Calculated properties

Formula  Space group  Case  Functional  Remark  Result
monoclinic AuCu3Sn4  C2/m, #12  -  PBE  -  density of states within about 0.2 eV of the Fermi energy 0.336 states/eV per atom; G_Hill 30.19 GPa; Young's modulus (Voigt–Reuss–Hill average) 80.07 GPa
BaCdPbO4  I4mm  -  SevenNet-l3i5 (machine-learned potential)  doubtful: the cell and its end members may not have kept one structure  excess enthalpy over a mechanical mixture of I4/mmm Ba2PbO4 and I4/mmm Cd2PbO4 15.58 meV/atom
monoclinic FeCo3  C2/c, #15  (001)-oriented surface, thickness t = 4.0 Å  PBEsol  -  average distance from each atom to its closest neighbor 2.376 Å; geometric slab thickness excluding atomic radii 2.075 Å; shortest interatomic distance 2.359 Å
tetragonal Ba2NbZrO6  P4/mmm, #123  indium replacing barium, 1/8 substitution  MACE-MPA-0 (machine-learned potential)  -  energy of substitution 3.4 eV
Al3NP2  P3m1  -  MACE-MPA-0+D3(BJ) (machine-learned potential)  -  average volume per atom 17 A^3/atom
TaWMoP3  P3m1  neutral H interstitial, 24-atom cell  PBEsol  -  density of states within about 0.4 eV of the Fermi energy 0.399 states/eV per atom
monoclinic Hf5N5O2  C2/m, #12  neutral nitrogen vacancy defect (site 3 of 3), pure-element reservoirs, 36-atom supercell  r2SCAN  doubtful: it includes the strain energy of another functional's geometry  formation energy 4.1 eV
orthorhombic In2AlAs2Sb  Imm2, #44  (100)-oriented surface, thickness t = 4.4 Å  SevenNet-l3i5 (machine-learned potential)  -  surface energy γ 0.4 J/m^2
CuPt-type InAlP2  -  (11-20)-oriented surface, thickness t = 6.1 Å  LAK  doubtful: it includes the strain energy of another functional's geometry  surface energy γ 0.9 J/m^2
trigonal CdMnTe2  P-3m1, #164  (11-20)-oriented surface, thickness t = 8.5 Å  PBE  -  E_vac − E_VBM 5.0 eV
GeSiN2O  Cc  -  PBE  -  average high-frequency dielectric constant 3.707; mean long-wavelength refractive index 1.925
monoclinic AuCuAl2  P21/m, #11  -  PBEsol  -  lattice parameter a 6.224 Å; unit-cell edge length b 3.152 Å; cell parameter along the c axis 6.329 Å; mass per unit volume 8.435 g/cm³; average distance from each atom to its closest neighbor 2.505 Å; conventional unit-cell parameter β 94.13 °